Calculated properties

## Sb-for-Zr substitution in amorphous Zr<sub>41</sub>Si<sub>11</sub>N<sub>48</sub>, averaged over sites
PBEsol on r2SCAN geometries results
remark: not checked against measurements; a learned potential made the glass; some hops don't start from their lowest state; other atoms move most in some hops; sites were chosen for an easy hop of the host's atom
ΔE‡ for the hop into a neighboring Zr vacancy: 0.73 eV